Formula	System	Functional	Remark	Zn 2p chemical shift in binding energy, referenced to the average of all Zn sites in the defect-free film [eV]
InGaZnO4 in the amorphous state	Zn atom (neighbours O at 2.02 and 2.09 Å; H at 1.63 and 1.70 Å; nearest metal Ga at 3.08 Å; 1.54 Å from the defect) at an O vacancy holding two H (charge 0; as two H on metals; the missing O was bonded to 1 Ga and 2 Zn; nearest metals Zn at 1.5 Å, Zn at 2.7 Å, Zn at 2.8 Å, Zn at 3.5 Å and Ga at 3.5 Å)	HSE06 ΔSCF on r2SCAN geometries	not checked against measurements; a learned potential made the glass; the structure isn't a minimum in HSE06; includes a lasting rearrangement of the glass	0.48